First-principles data

Within optB88-vdW//r2SCAN+rVV10, the reaction Ru(tmm)(CO)3 → C7H5O3Ru* + H* (by C-H scission; Ru(tmm)(CO)3 = tricarbonyl(trimethylenemethane)ruthenium) at a full inhibitor layer of butanal (bound by butanal → C4H7O* + ½ H2; 5.9 per nm²), less one molecule per cell, on pristine Mo(110) (cell footprint 1.54 nm²) (remark: not checked against measurements; the inhibitors move aside, over an unknown barrier) is found to have a reaction energy (from the separated reactants to the adsorbed products) of -0.28 eV.